Q: What does DFT (r2SCAN) give for Ti3Ir2Au (P4/mmm)?
A: The ρλ along the worst axis is 17.7 ×10⁻¹⁶ Ω m² and the transport spin polarization Pt is -2 %.

Task: estimate the DFT (r2SCAN) result for Li3Rh2Ga3 (R3m).
Answer: average partial charge on lithium by Bader partitioning 0.84 e, average partial charge on rhodium by Bader partitioning -1.29 e and average partial charge on gallium by Bader partitioning 0.02 e

Task: estimate the DFT (r2SCAN) result for Sr3InSn3 (C2/m).
Answer: average partial charge on strontium by Bader partitioning 1.33 e, average partial charge on indium by Bader partitioning -0.36 e and average partial charge on tin by Bader partitioning -1.22 e

Q: What does DFT (r2SCAN) give for Mg3Rh (P63/mmc)?
A: The heat of formation is -0.3 eV/atom.

Task: estimate the DFT (r2SCAN) result for HfBe2 (P6/mmm).
Answer: unscreened Drude plasma frequency ħω_p 5.55 eV, lowest unscreened intraband plasma energy over electric-field directions 5.11 eV, energy of the lowest-lying plasmon 18.21 eV, localised surface plasmon Q factor (−ε1/ε2) for 633 nm light 0.57, percentage of solar radiation absorbed by an opaque slab 40 % and visible transmittance T_vis at a film thickness of 10 nm 39 %

Task: estimate the DFT (r2SCAN) result for MgRh2PdC (P4/mmm).
Answer: average partial charge on magnesium by Bader partitioning 1.62 e, average partial charge on rhodium by Bader partitioning -0.29 e, average partial charge on palladium by Bader partitioning -0.31 e and average partial charge on carbon by Bader partitioning -0.73 e

Q: What does DFT (r2SCAN) give for Sc3Pd4P4 (Immm)?
A: The n(Sc 3d) per atom summed over filled states is 1.9, the DOS-weighted average of E − EF over occupied Sc 3d states is -2.78 eV, the n(Pd 4d) per atom summed over filled states is 9.1, the DOS-weighted average of E − EF over occupied Pd 4d states is -4.15 eV, the n(P 3p) per atom summed over filled states is 3.8 and the DOS-weighted average of E − EF over occupied P 3p states is -4.65 eV.

Task: estimate the DFT (r2SCAN) result for La3Pd2Pt7 (R-3m).
Answer: elastic stiffness C11 255 GPa, elastic stiffness C12 135 GPa, elastic stiffness C13 107 GPa, elastic stiffness C33 240 GPa, elastic stiffness C44 40.5 GPa and elastic stiffness C14 7.8 GPa

Q: What does r2SCAN+U give for Cs2TiF5 (Pmmm)?
A: The average Bader volume of Cs is 34.8 Å3, the average Bader volume of Ti is 7.9 Å3 and the average Bader volume of F is 16.0 Å3.

Task: estimate the r2SCAN+U result for Ni2Se3O8 (C2/c).
Answer: computed E_gap 3.6 eV

Task: estimate the r2SCAN shifted to the HSE06 gap result for KBaY(BO3)2 (R3m).
Answer: refractive index in the long-wavelength limit 1.72, clamped-ion dielectric permittivity ε(∞) 2.97, index of refraction n for 589 nm light 1.74, birefringence in the long-wavelength limit 0.058, birefringence at 589 nm 0.061 and Abbe's number 58

Q: What does DFT (r2SCAN) give for IrNb3(PO4)6 (R3)?
A: The rigidity modulus is 42.4 GPa, the E is 104 GPa, the Poisson's ratio ν is 0.22, the theoretical density is 3.64 g/cm³, the bulk modulus B is 61.8 GPa and the universal elastic anisotropy (AU) is 1.3.